Simulation summary

| Formula | Space group | System | Functional | Result |
|---|---|---|---|---|
| Au$_4$TaMg$_3$ | P4/mmm, no. 123 | - | SCAN | calculated band gap E$_g$ 0.00 eV |
| Bi$_2$Sc$_2$Sb$_2$Se$_9$ | Cm, no. 8 | - | rev-vdW-DF2 | m$_h$* (harmonic average over directions) 0.312 m0 |
| MgNiCe | P$\bar{6}$2m, no. 189 | - | r2SCAN+rVV10 | calculated band gap E$_g$ 0.00 eV |
| Ga$_2$BAs$_3$ | Cmc2$_1$, no. 36 | - | TM | calculated minimum direct band gap 0.454 eV |
| Al$_7$N$_3$Sb$_2$As$_2$ | P1, no. 1 | on the lattice of Ga7N3Sb2As2 | DFT-HSE06 | calculated band gap E$_g$ 1.30 eV |
| ZrMoSn2S8 | C2/m | -2.4% uniaxial strain along [100] | AM05 | density of states within about 0.4 eV of the Fermi energy 0.451 states/eV per atom |
| lead(IV) sulfide | P4/nmm, no. 129 | - | DFT-r2SCAN | volume per atom 22.6 Å³/atom |
| ReMo$_4$S$_9$Te | Cm, no. 8 | -2.4% biaxial strain in the (001) plane, other dimensions held | r2SCAN+D3(BJ) | magnetization M 0.05 Bohr magnetons per atom |